First-principles data

## ordinary bond between two Si atoms near the boundary between SiO2 and Si0.75Ge0.25(001) epitaxially strained to Si, 1.6 Å into the Si0.75Ge0.25 from interface 1, total charge 0, reaction: Si-Si + HF → Si-F + H-Si
r2SCAN meta-GGA results
remark: one path at one site in one model; not checked against measurements
IS energy referenced to the separated reactants, neutral site and gas-phase HF: -0.34 eV
transition-state energy, ETS, with the bare neutral site and HF in the gas phase as the energy zero: 1.61 eV

## oxygen vacancy near the interface of silicon (001) with SiO2, 5.9 Å into the amorphous SiO2 from interface 1, total charge 0, reaction: Si-Si + HF → Si-F + H-Si
HISS results
remark: one path at one site in one model; not checked against measurements
IS energy referenced to the separated reactants, neutral site and gas-phase HF: 0.86 eV
transition-state energy, ETS, with the bare neutral site and HF in the gas phase as the energy zero: 1.73 eV
EFS − E(site⁰) − E(HF, gas): -1.21 eV

## regular Si-Si bonding site near the interface of Si(001) with Si4O5N2, 1.0 Å into the Si from interface 1, total charge 0, reaction: Si-Si + HF → Si-F + H-Si
HISS results
remark: one path at one site in one model; not checked against measurements
IS energy referenced to the separated reactants, neutral site and gas-phase HF: -0.09 eV
transition-state energy, ETS, with the bare neutral site and HF in the gas phase as the energy zero: 1.49 eV
EFS − E(site⁰) − E(HF, gas): -0.63 eV

## ordinary Zn–O bond in the vicinity of the interface of amorphous HfO2 on amorphous InGaZn4O7, 0.2 Å into the amorphous HfO2 from interface 1, total charge 0, reaction: among the atoms of Zn-O + HF, a step that breaks Zn-O, Zn-O, Hf-O, Hf-F, Hf-O, Hf-O, Hf-F, Hf-O and O-H and forms Ga-O, Hf-O, Hf-O, Hf-O, Hf-F, Hf-F and O-H
r2SCAN meta-GGA results
remark: one path at one site in one model; not checked against measurements
IS energy referenced to the separated reactants, neutral site and gas-phase HF: -1.20 eV
EFS − E(site⁰) − E(HF, gas): -0.82 eV

## regular Si-O bond near the interface of HfO2/SiO2 on Si0.75Ge0.25(001) strained to Si, 0.5 Å into the amorphous SiO2 from interface 1, the upper (001) face of Si0.75Ge0.25 against SiO2, total charge 0, reaction: Si-O + HF → Si-F + H-O
HISS results
remark: one path at one site in one model; may include a change elsewhere in the stack; not checked against measurements
IS energy referenced to the separated reactants, neutral site and gas-phase HF: -0.08 eV
transition-state energy, ETS, with the bare neutral site and HF in the gas phase as the energy zero: 0.95 eV
EFS − E(site⁰) − E(HF, gas): -0.22 eV

## ordinary Ga–O bond in the vicinity of the interface of amorphous Al2O3 on amorphous In3GaZn2O8, 0.4 Å into the amorphous Al2O3 from interface 1, total charge 0, reaction: Ga-O + HF → Ga-F + H-O
HISS results
remark: one path at one site in one model; an end point may not be fully relaxed; not checked against measurements
IS energy referenced to the separated reactants, neutral site and gas-phase HF: 0.19 eV
transition-state energy, ETS, with the bare neutral site and HF in the gas phase as the energy zero: 0.36 eV
EFS − E(site⁰) − E(HF, gas): 0.19 eV

## a regular Hf-O bond near the interface of amorphous HfO2 on amorphous InGa3Zn2O8, 1.6 Å into the amorphous HfO2 from interface 2, total charge 0, reaction: Hf-O + HF → Hf-F + H-O
r2SCAN meta-GGA results
remark: one path at one site in one model; the start was held apart, and is no minimum; not checked against measurements
IS energy referenced to the separated reactants, neutral site and gas-phase HF: 0.60 eV

## an O vacancy near the interface of amorphous SiO2 on amorphous InGaZnO4, 5.9 Å into the amorphous SiO2 from interface 2, total charge 0, reaction: Si-Si + HF → Si-F + H-Si
HSE06 hybrid DFT results
remark: one path at one site in one model; the reactants have a lower arrangement; not checked against measurements
IS energy referenced to the separated reactants, neutral site and gas-phase HF: -0.09 eV

## near-interface V_O in a HfO2/SiO2/Si(001) heterostructure, 1.1 Å into the amorphous SiO2 from interface 1, the upper (001) face of Si against SiO2, total charge 0, reaction: Si-Si + HF → Si-F + H-Si
r²SCAN+rVV10 results
remark: one path at one site in one model; may include a change elsewhere in the stack; not checked against measurements
IS energy referenced to the separated reactants, neutral site and gas-phase HF: -0.46 eV
transition-state energy, ETS, with the bare neutral site and HF in the gas phase as the energy zero: 0.42 eV
EFS − E(site⁰) − E(HF, gas): -2.95 eV

## a regular Si-N bond near the interface of nitrided SiO2 on 4H-SiC(11-20), 0.8 Å into the 4H-SiC from interface 1, total charge 0, reaction: among the atoms of Si-N + HF, a step that breaks F-H and forms Si-F and N-H
RPBE results
remark: one path at one site in one model; not checked against measurements
IS energy referenced to the separated reactants, neutral site and gas-phase HF: 0.58 eV
EFS − E(site⁰) − E(HF, gas): 1.24 eV

## a regular Si-Si bond near the interface of SiO2 on Si0.5Ge0.5(001) strained to Si, 1.6 Å into the Si0.5Ge0.5 from interface 1, total charge 0, reaction: Si-Si + HF → Si-F + H-Si
r²SCAN+rVV10 results
remark: one path at one site in one model; not checked against measurements
IS energy referenced to the separated reactants, neutral site and gas-phase HF: -0.50 eV
transition-state energy, ETS, with the bare neutral site and HF in the gas phase as the energy zero: 1.38 eV

## regular Hf-O bond near the interface of monoclinic HfO2(001) on amorphous SiO2, 0.3 Å into the monoclinic HfO2 from interface 1, total charge 0, reaction: Hf-O + HF → Hf-F + H-O
r²SCAN+rVV10 results
remark: one path at one site in one model; the bonds that change differ from those named; not checked against measurements
IS energy referenced to the separated reactants, neutral site and gas-phase HF: -0.58 eV
transition-state energy, ETS, with the bare neutral site and HF in the gas phase as the energy zero: -0.33 eV
EFS − E(site⁰) − E(HF, gas): -0.70 eV

## ordinary In–O bond in the vicinity of the interface of amorphous HfO2 on amorphous In3GaZn2O8, 2.3 Å into the amorphous In3GaZn2O8 from interface 1, total charge 0, reaction: among the atoms of In-O + HF, a step that breaks O-H and forms O-H
r²SCAN+rVV10 results
remark: one path at one site in one model; not checked against measurements
IS energy referenced to the separated reactants, neutral site and gas-phase HF: -0.65 eV
EFS − E(site⁰) − E(HF, gas): -0.25 eV

## ordinary Hf–O bond in the vicinity of the interface of amorphous HfO2 on amorphous In2O3, 2.0 Å into the amorphous HfO2 from interface 1, total charge 0, reaction: among the atoms of Hf-O + HF, a step that breaks In-O, In-O, In-O, In-O, In-O, Hf-O, Hf-O, Hf-F, Hf-O, Hf-O and Hf-F and forms In-O, In-O, In-O, In-O, Hf-O, Hf-O, Hf-F, Hf-F, Hf-O and Hf-O
r²SCAN+rVV10 results
remark: one path at one site in one model; may include a change elsewhere in the stack; not checked against measurements
IS energy referenced to the separated reactants, neutral site and gas-phase HF: -1.29 eV
EFS − E(site⁰) − E(HF, gas): -0.75 eV

## regular Al-O bond near the interface of Al2O3 on Al0.25Ga0.75N(0001), 1.6 Å into the amorphous Al2O3 from interface 1, the Ga face, (0001), of Al0.25Ga0.75N against Al2O3, total charge 0, reaction: among the atoms of Al-O + HF, a step that breaks O-Al, Al-F, O-H and Al-F and forms O-H, O-Al, Al-F and Al-F
r2SCAN meta-GGA results
remark: one path at one site in one model; not checked against measurements
IS energy referenced to the separated reactants, neutral site and gas-phase HF: -1.08 eV
EFS − E(site⁰) − E(HF, gas): 1.09 eV

## regular Ge-Ge bonding site near the interface of Ge(001) with GeO2, 1.1 Å into the Ge from interface 1, total charge 0, reaction: Ge-Ge + HF → Ge-F + H-Ge
HSE06 hybrid DFT results
remark: one path at one site in one model; not checked against measurements
IS energy referenced to the separated reactants, neutral site and gas-phase HF: -0.08 eV
transition-state energy, ETS, with the bare neutral site and HF in the gas phase as the energy zero: 2.60 eV
EFS − E(site⁰) − E(HF, gas): 1.33 eV